Computed values

| crystal | system | method | remark | hafnium 4f7/2 core-electron binding energy shift (ΔCEBE) from the same level in the substrate [eV] | final-state term of ΔE$_B$(Hf 4f7/2) relative to the substrate peak [eV] |
|---|---|---|---|---|---|
| hydroxylated monoclinic HfO$_2$(-111) surface (2.3 terminal OH/nm², 2.3 bridging OH/nm²) | surface Hf atom (bonded to 6 O, and to N of the adsorbate; 1.5 Å below the adsorbate-free surface's top heavy atom; one of 2 alike) beside intact adsorbed Al(NMe2)3, coverage 0.76 per nm² | r2SCAN ΔSCF on r2SCAN+rVV10 geometries | its lab check passed, but had no case like this; less sure, as electrons probably drifted into a level that the hole pulls down; less sure for a transition metal in a compound | 0.02 | 0.03 |